Computed values

Calculations on monoclinic Pb₅Se₇ (lead selenide) in C2/m with PBEsol yield an average volume per atom of 28 Å^3/atom.
With SevenNet-0 (machine-learned potential), we obtain for monoclinic La₂CrMoO₈ (lanthanum chromium molybdenum oxide) in C2 (ε_[001] = +3%, uniaxial) an average volume per atom of 14 Å^3/atom.